DFT results

When a surface W atom (bonded to H and 10 W; level with the adsorbate-free surface's top heavy atom) beside intact adsorbed ZnEt2 on bare W(110) (coverage 0.88 per nm²) is calculated with r2SCAN+rVV10 (remark: at best metastable, as a reacted form is lower), the bond length W-H is 2.17 Å, the shortest bond length W-W is 2.69 Å and the longest bond length W-W is 3.21 Å.